Calculated properties

Compound & Space group & Case & Functional & Remark & Result \\
\hline
Cs2LiCoC6N6 & Fm-3m & - & PBEsol+DMFT & - & largest long-lived d-shell local moment in the paramagnetic state 0.040 μB; max. d-shell μ_inst 1.253 μB \\
rhombohedral KCrSeTe & R3m & - & PBEsol+DMFT & - & largest long-lived d-shell local moment in the paramagnetic state 3.383 μB; max. d-shell μ_inst 3.573 μB \\
CsCrTe2 & R3m & neutral F interstitial, 28-atom cell & PBEsol+DMFT & - & largest long-lived d-shell local moment in the paramagnetic state 3.555 μB; max. d-shell μ_inst 3.740 μB \\
D1a WNi4 & - & - & PBEsol+DMFT & - & largest long-lived d-shell local moment in the paramagnetic state 0.085 μB; max. d-shell μ_inst 1.043 μB; quasiparticle mass enhancement factor m*/mb 1.374 \\
double perovskite Ba2YMoO6 & - & - & PBEsol+DMFT & - & largest long-lived d-shell local moment in the paramagnetic state 0.698 μB; max. d-shell μ_inst 1.635 μB \\
cubic Sc-Ni-Sn compound ScNiSn (1 1 0) surface & F-43m & 6.5-Å-thick slab & PBEsol+DMFT & - & largest long-lived d-shell local moment in the paramagnetic state 0.066 μB; max. d-shell μ_inst 0.989 μB; quasiparticle mass enhancement factor m*/mb 1.089 \\
Cr-Mn-Al compound CrMnAl2 & - & (110) thin film, ca. 10 Å thick, outermost aluminum exchanged for indium & PBEsol+DMFT & - & largest long-lived d-shell local moment in the paramagnetic state 0.444 μB; max. d-shell μ_inst 2.077 μB; quasiparticle mass enhancement factor m*/mb 1.379 \\
Mo2STe3 & Pmm2 & - & PBEsol+DMFT & - & largest long-lived d-shell local moment in the paramagnetic state 0.050 μB; max. d-shell μ_inst 1.772 μB \\
gamma2-Mn5Al8 & R3m & V substituting for Al (next to 9 Al and 3 Mn), 1 in 16 & PBEsol+DMFT & - & largest long-lived d-shell local moment in the paramagnetic state 2.403 μB; max. d-shell μ_inst 2.908 μB \\
tetragonal Cr-Pd-Au compound CrPd4Au4 & I4/mmm & neutral boron interstitial defect, supercell of 27 atoms & PBEsol+DMFT & not the ground state & largest long-lived d-shell local moment in the paramagnetic state 4.322 μB; max. d-shell μ_inst 4.409 μB \\
Ti2ZrMoTe8 & P2/m & - & PBEsol+DMFT & not the ground state & largest long-lived d-shell local moment in the paramagnetic state 1.231 μB; max. d-shell μ_inst 2.169 μB \\
tetragonal ScCoBN (1 0 0) surface & P4/nmm & 6.6-Å-thick slab & PBEsol+DMFT & - & largest long-lived d-shell local moment in the paramagnetic state 0.287 μB; max. d-shell μ_inst 1.456 μB; quasiparticle mass enhancement factor m*/mb 1.331 \\
monoclinic silver manganese fluoride Ag2MnF6 & C2/m & - & PBEsol+DMFT & - & largest long-lived d-shell local moment in the paramagnetic state 2.990 μB; max. d-shell μ_inst 3.113 μB \\
monoclinic sodium titanium nickel sulfide Na2TiNi2S4 & C2/m & - & PBEsol+DMFT & - & largest long-lived d-shell local moment in the paramagnetic state 0.236 μB; max. d-shell μ_inst 1.503 μB; quasiparticle mass enhancement factor m*/mb 1.599 \\
monoclinic Co-Pd compound Co5Pd2 & C2/m & - & PBEsol+DMFT & - & largest long-lived d-shell local moment in the paramagnetic state 1.364 μB; max. d-shell μ_inst 1.803 μB; quasiparticle mass enhancement factor m*/mb 3.384 \\
monoclinic Fe-Co-Pd-Ni compound Fe2CoPdNi2 (1 0 0) surface & C2/m & 3.8-Å-thick slab & PBEsol+DMFT & - & largest long-lived d-shell local moment in the paramagnetic state 2.771 μB; max. d-shell μ_inst 2.905 μB \\
monoclinic CoC6N6H8O2 & C2/m & - & PBEsol+DMFT & - & largest long-lived d-shell local moment in the paramagnetic state 2.809 μB; max. d-shell μ_inst 2.852 μB \\
trigonal vanadium disilicide (VSi2) & P3_212 & vanadium-site lead, 1 in every 9 substituted & PBEsol+DMFT & - & largest long-lived d-shell local moment in the paramagnetic state 0.248 μB; max. d-shell μ_inst 1.860 μB \\
MnPbTeO6 & P312 & F substituting for O, 5.56% F & PBEsol+DMFT & not the ground state & largest long-lived d-shell local moment in the paramagnetic state 3.911 μB; max. d-shell μ_inst 3.998 μB \\
YNiO3 & Pnma & Cr substituting for Y, 1 in 8 & PBEsol+DMFT & - & largest long-lived d-shell local moment in the paramagnetic state 2.931 μB; max. d-shell μ_inst 3.098 μB \\
anti-CdI2-type dititanium oxide & - & - & PBEsol+DMFT & - & largest long-lived d-shell local moment in the paramagnetic state 0.059 μB; max. d-shell μ_inst 1.576 μB \\
Fe5GaAl4 & P4/mmm & (101) surface, 8.4 Å film & PBEsol+DMFT & - & largest long-lived d-shell local moment in the paramagnetic state 2.450 μB; max. d-shell μ_inst 2.665 μB \\
NbW3Se5Te3 & P1 & S substituting for Se (site 5 of 5), 1 in 10 & PBEsol+DMFT & - & largest long-lived d-shell local moment in the paramagnetic state 0.128 μB; max. d-shell μ_inst 1.696 μB \\
orthorhombic NbBr2I2 & Immm & - & PBEsol+DMFT & - & largest long-lived d-shell local moment in the paramagnetic state 0.000 μB; max. d-shell μ_inst 1.604 μB \\
Zr6FeSi2 & P31m & neutral Zr vacancy (14-fold site), 27-atom cell & PBEsol+DMFT & - & largest long-lived d-shell local moment in the paramagnetic state 0.374 μB; max. d-shell μ_inst 1.843 μB \\
monoclinic lithium nickel copper oxide Li2NiCuO4 & P2/m & nickel-site platinum, 1 in every 4 substituted & PBEsol+DMFT & - & largest long-lived d-shell local moment in the paramagnetic state 0.544 μB; max. d-shell μ_inst 1.220 μB \\
rhombohedral barium nickel phosphide Ba2NiP & R3m & - & PBEsol+DMFT & - & largest long-lived d-shell local moment in the paramagnetic state 0.066 μB; max. d-shell μ_inst 0.909 μB \\
Mn4AlGe & Pmc21 & - & PBEsol+DMFT & - & largest long-lived d-shell local moment in the paramagnetic state 2.954 μB; max. d-shell μ_inst 3.265 μB \\
tetragonal calcium cobalt manganese germanide CaCoMnGe2 & I-4m2 & neutral germanium antisite on the manganese site, supercell of 25 atoms & PBEsol+DMFT & - & largest long-lived d-shell local moment in the paramagnetic state 2.733 μB; max. d-shell μ_inst 3.103 μB \\
orthorhombic Co-Pt-Cu compound Co3Pt2Cu3 & Pmmm & neutral platinum vacancy (next to 4 Co and 8 Cu), supercell of 32 atoms & PBEsol+DMFT & - & largest long-lived d-shell local moment in the paramagnetic state 1.633 μB; max. d-shell μ_inst 1.866 μB \\
Ta7Ni6 & R-3m & - & PBEsol+DMFT & - & largest long-lived d-shell local moment in the paramagnetic state 0.081 μB; max. d-shell μ_inst 1.068 μB; quasiparticle mass enhancement factor m*/mb 1.148 \\
monoclinic cesium chromium sulfide CsCr5S8 & C2/m & neutral chromium vacancy (site 3 of 3), supercell of 28 atoms & PBEsol+DMFT & not the ground state & largest long-lived d-shell local moment in the paramagnetic state 3.054 μB; max. d-shell μ_inst 3.289 μB \\